Computed values

crystal; system; method; remark; result
O_i in a-Ga-Zn-O (Ga:Zn = 5:1); where at net charge 0 the defect is a peroxide dumbbell, its two O ends bound to Ga at 1.94/2.03 Å and 1.91/2.08 Å respectively; DFT-HSE06; "a learned potential made the glass; not checked against measurements, and a related check on crystals missed; a single hole may be bound too weakly; one site in one model; a lower form of another sort isn't counted"; effective two-electron correlation energy (U_eff) -1.08 eV
SiO2(101) (α-cristobalite, 4.9 single silanols/nm²); "reaction Mg-O-H* + Sn(NMe2)4 → Mg-O-Sn(NMe2)3* + HNMe2 (next cycle's ligand exchange; following O-H* + MgCp2 → O-Mg(C5H5)* + CpH and then O-Mg(C5H5)* + H2O → O-Mg(OH)* + CpH; the grafted Mg is bonded to two O and one OH of the surface), slab area 1.63 nm² per cell"; rev-vdW-DF2//r2SCAN+rVV10; "not checked against measurements; includes a rearrangement of the surface; the reference surface relaxed to a lower form; the starting fragment isn't quite the equation's"; reactant Ead (negative for exothermic adsorption) -1.88 eV
HI(ads) on Rh(111) precovered with cyclopentadienyl (Cp) groups at 1.9 per nm²; cell cross-section 1.57 nm^2; rev-vdW-DF2; "this method missed its lab check on clean surfaces; an adsorbed state may be short-lived; the clean surface was searched harder than the layer; the clean surface's cell may differ in width"; adsorption energy penalty vs. the clean surface (positive = weaker binding) 0.13 eV
regular Si–O bond near the SiO2/GaN(1-100) interface; 1.3 Å into the amorphous SiO2 from interface 1, total charge 0, reaction: Si-O + H2O → Si-OH + H-O; DFT-r2SCAN; "one path at one site in one model; the bonds that change differ from those named; may include a change elsewhere in the stack; not checked against measurements"; "initial-state energy, EIS, with the lone neutral site and H2O in the gas phase as the energy zero -0.16 eV; energy of the transition state with respect to the neutral site plus free H2O 1.99 eV; formation energy of the final state from the neutral site and gas-phase H2O -0.50 eV"